First-principles data

MgRh₂ (space group Cm, #8) by r2SCAN meta-GGA → spectral width of the hyperbolic regime 0.00 eV, interband ε2 averaged over 800–2500 nm 62
La3NiZn (space group C2/m) by r2SCAN meta-GGA → spectral width of the hyperbolic regime 0.00 eV, interband ε2 averaged over 800–2500 nm 50
Ba2RhAu3In4 (space group P-4m2) by r2SCAN meta-GGA → spectral width of the hyperbolic regime 0.00 eV, interband ε2 averaged over 800–2500 nm 38
Ba₃Pt₄Sn₄ (space group Immm, #71) by r2SCAN meta-GGA → spectral width of the hyperbolic regime 0.00 eV, interband ε2 averaged over 800–2500 nm 30
Sc₃PdCu₂In₃ (space group P6̄2m, #189) by r2SCAN meta-GGA → spectral width of the hyperbolic regime 0.00 eV, interband ε2 averaged over 800–2500 nm 31
Ca4Ag3Si (space group R-3m) by r2SCAN meta-GGA → spectral width of the hyperbolic regime 0.00 eV, interband ε2 averaged over 800–2500 nm 28
Ni₂RhBi₄ (space group C2/m, #12) by r2SCAN meta-GGA → spectral width of the hyperbolic regime 0.00 eV, interband ε2 averaged over 800–2500 nm 50
SrMg₂Cu₂Ge₂ (space group R3̄m, #166) by r2SCAN meta-GGA → spectral width of the hyperbolic regime 0.11 eV, interband ε2 averaged over 800–2500 nm 5.0
Sc₄Ag₃Au (space group P4/mmm, #123) by r2SCAN meta-GGA → spectral width of the hyperbolic regime 0.00 eV, interband ε2 averaged over 800–2500 nm 16
Cu8Ga2Al (space group C2/m) by r2SCAN meta-GGA → spectral width of the hyperbolic regime 0.00 eV, interband ε2 averaged over 800–2500 nm 25
MgHf₅ (space group P6̄2m, #189) by r2SCAN meta-GGA → spectral width of the hyperbolic regime 0.00 eV, interband ε2 averaged over 800–2500 nm 43
CaCu₂Ga₂ (space group I4/mmm, #139) by r2SCAN meta-GGA → spectral width of the hyperbolic regime 0.00 eV, interband ε2 averaged over 800–2500 nm 25
Au6GeBi2 (space group P-3m1) by r2SCAN meta-GGA → spectral width of the hyperbolic regime 0.00 eV, interband ε2 averaged over 800–2500 nm 51
MgAg₇In₂Sn₂ (space group I4/mmm, #139) by r2SCAN meta-GGA → spectral width of the hyperbolic regime 0.00 eV, interband ε2 averaged over 800–2500 nm 72
Y₃Pd₄Al₂ (space group C2/m, #12) by r2SCAN meta-GGA → spectral width of the hyperbolic regime 0.00 eV, interband ε2 averaged over 800–2500 nm 40
YMg4Rh (space group Pmma) by r2SCAN meta-GGA → spectral width of the hyperbolic regime 0.00 eV, interband ε2 averaged over 800–2500 nm 45
Hf3Zr2In (space group Cmmm) by r2SCAN meta-GGA → spectral width of the hyperbolic regime 0.00 eV, interband ε2 averaged over 800–2500 nm 45
AgZnAl₁₄ (space group Amm2, #38) by r2SCAN meta-GGA → spectral width of the hyperbolic regime 0.00 eV, interband ε2 averaged over 800–2500 nm 116
Mg₂Pd₃Ga₂ (space group C2/m, #12) by r2SCAN meta-GGA → spectral width of the hyperbolic regime 0.00 eV, interband ε2 averaged over 800–2500 nm 25
LaNiZn (space group C2/m, #12) by r2SCAN meta-GGA → spectral width of the hyperbolic regime 0.00 eV, interband ε2 averaged over 800–2500 nm 40
NiZn₂ (space group Cmcm, #63) by r2SCAN meta-GGA → spectral width of the hyperbolic regime 0.00 eV, interband ε2 averaged over 800–2500 nm 28
Tm₅S₇ (space group C2/m, #12) by r2SCAN meta-GGA → spectral width of the hyperbolic regime 0.58 eV, interband ε2 averaged over 800–2500 nm 3.3
ScZrAg (space group Cmcm, #63) by r2SCAN meta-GGA → spectral width of the hyperbolic regime 0.00 eV, interband ε2 averaged over 800–2500 nm 38
Sr2Rh5Ge4 (space group Fmmm) by r2SCAN meta-GGA → spectral width of the hyperbolic regime 0.00 eV, interband ε2 averaged over 800–2500 nm 29
Ca3Au4Zn2In2 (space group P-3m1) by r2SCAN meta-GGA → spectral width of the hyperbolic regime 0.00 eV, interband ε2 averaged over 800–2500 nm 32
Hf₈Pd₃Zn (space group P4/mmm, #123) by r2SCAN meta-GGA → spectral width of the hyperbolic regime 0.00 eV, interband ε2 averaged over 800–2500 nm 30
Y₅CuS₄ (space group C2/m, #12) by r2SCAN meta-GGA → spectral width of the hyperbolic regime 0.00 eV, interband ε2 averaged over 800–2500 nm 31
NiRh₄Ge₂ (space group R3̄m, #166) by r2SCAN meta-GGA → spectral width of the hyperbolic regime 0.00 eV, interband ε2 averaged over 800–2500 nm 42
YMg₁₁Au (space group C2/m, #12) by r2SCAN meta-GGA → spectral width of the hyperbolic regime 0.00 eV, interband ε2 averaged over 800–2500 nm 57
CaAu₅Ge₂ (space group Immm, #71) by r2SCAN meta-GGA → spectral width of the hyperbolic regime 0.00 eV, interband ε2 averaged over 800–2500 nm 33
Y₄CAsSe₂ (space group P2/m, #10) by r2SCAN meta-GGA → spectral width of the hyperbolic regime 0.00 eV, interband ε2 averaged over 800–2500 nm 1.3
Hf₂Zr₃Ni₂ (space group C2/m, #12) by r2SCAN meta-GGA → spectral width of the hyperbolic regime 0.00 eV, interband ε2 averaged over 800–2500 nm 42